Calculated properties

formula; space group; functional; minimum direct energy gap less the fundamental gap with the dielectric-dependent hybrid DD-r²SCANH [eV]
Li3H2F; P-3m1, No. 164; DD-r²SCANH; 0.01
ZnGa2TiN4; I-42m, No. 121; DD-r²SCANH with spin-orbit coupling; 0.46
Li3BN2; P42/mnm; DD-r²SCANH; 0.56
LiTlS; P4/nmm, No. 129; DD-r²SCANH with spin-orbit coupling; 0.53